LiRhSi2 in P4/nmm by SevenNet-l3i5 (machine-learned potential) => average volume per atom 14.0 Å^3/atom
HfNb2Pd15Si3 in Cmmm, +0.8% uniaxial deformation along [010] by DFT-PBEsol => average DOS within approximately ±0.4 eV of the Fermi level 0.624 states/eV per atom, strain energy E_s 0.567 meV/atom, uniaxial stress (tension positive) 1.579 GPa
LaYCo2CSi2 in Cm by DFT-r2SCAN => mass density 5.996 g/cm³, average nearest-neighbor distance ⟨d_NN⟩ 2.174 angstrom, a 10.78 angstrom, cell parameter along the b axis 3.948 angstrom, unit-cell edge length c 6.973 angstrom, conventional unit-cell parameter β 129.4 °
CH8AsN3O4 in P21/c by DSH => calculated lowest direct band-gap energy E_dir 8.277 eV